## Nb8Ge (space group Fmmm)
r2SCAN results
K0: 175 GPa

## SnPdBa (space group P2_1/c)
r2SCAN results
magnetization M: 0.00 μB/atom

## RuO3 (space group P2_1/c)
r²SCAN+rVV10 results
volumetric mass density: 5.77 g/cc
E_coh per atom: 4.63 eV/atom
DOS at the Fermi level: 0.429 per eV per atom

## VN2O7 (space group C2/m)
r²SCAN+U+rVV10 results
ΔEf: -0.96 eV/atom